Simulation summary

bare Si(001)-2×1, band of the wag of AsH2 bonded to Si (one mode per cell) at the reacting site after the step AsH3(g) → AsH2* + H* (at neighbouring atoms of two dimers in one row (bare Si and bare Ge)), 2.4 nm² cell by DFT (PBEsol) (remark: the product may have lower forms) => harmonic frequency 559 cm⁻¹
amorphous SiO2 with a surface OH density of 4.1 nm⁻², band of the bend of SiH bonded to two Cl and O (the lower in wavenumber of 2 such; one mode per cell) at the reacting site before the step O-SiHCl2* + H2O → O-SiHCl(OH)* + HCl (earlier: SiHCl3 binds at O-H and loses Cl as HCl), 1.5 nm² cell by r2SCAN+rVV10 (remark: such values missed their lab check in r2SCAN+rVV10; one small patch, and a learned potential made the glass) => harmonic frequency 811 cm⁻¹
NH2/NH-terminated β-Si3N4(0001) (6.0 NH2 nm⁻², 6.0 NH nm⁻²), band of the N-H stretch of hydrogen-bonded NH2 bonded to two Si (the lower in wavenumber of 2 such; one mode per cell) at the reacting site after the step N-H* + MoF6 → N-MoF5* + HF, 1.5 nm² cell by DFT (PBEsol) (remark: such values missed their lab check in r2SCAN+rVV10; the product may have lower forms) => harmonic frequency 2593 cm⁻¹
hydroxylated monoclinic HfO2(-111), with 2.3 terminal OH and 2.3 bridging OH per nm², gain peak (mostly the antisymmetric deformation of CH3 bonded to O) in the infrared difference spectrum (after less before, reacting groups only, field normal to the surface, 20 cm-1 line width) of the step O-H* + Hf(OMe)4 → O-Hf(OMe)3* + MeOH, 1.3 nm² cell by r2SCAN+rVV10 (remark: such values missed their lab check in r2SCAN+rVV10; the product may have lower forms) => harmonic frequency 1498 cm⁻¹